Calculated properties

When Hf-doped Σ5 (001) twist grain boundary in fcc Rh (substituting for Rh 1.1 Å from the boundary plane, one solute atom per 0.72 nm²) is calculated with r2SCAN meta-GGA (remark: this method missed its lab check), the segregation energy from a substitutional site in bulk Rh (negative if bound) is -0.12 eV. We ran r2SCAN meta-GGA on Ru segregant at the Ta-terminated Rh(111)/WC-type TaN(0001) coincidence interface (substituting on the most open Rh site, one solute atom per 1.00 nm², matched at 16:13 surface cells, rotated by 13.9°, TaN strained by 1.5% and 1.5%) (remark: not checked against measurements; an idealized interface, with no sites tried inside the TaN) and found that its segregation energy from a substitutional site in bulk Rh (negative if bound) is 0.25 eV.